Computed values

Compound, Space group, Case, Functional, Remark, "Binding energy to the dislocation (positive if they attract, charge -1) [eV]"
AlAs, F-43m, "Fe on Al's site at the As core of the 90° Shockley partial, Burgers vector 1/6⟨112⟩, line along ⟨110⟩, glide plane (111), core structure: glide set, with the double-period reconstruction, one defect per 16.1 Å of line", dielectric-dependent r²SCAN hybrid on r²SCAN geometries, "the same calculation in r2SCAN missed its lab check in Si; includes the potential of a charged line, which depends on the cell", 0.88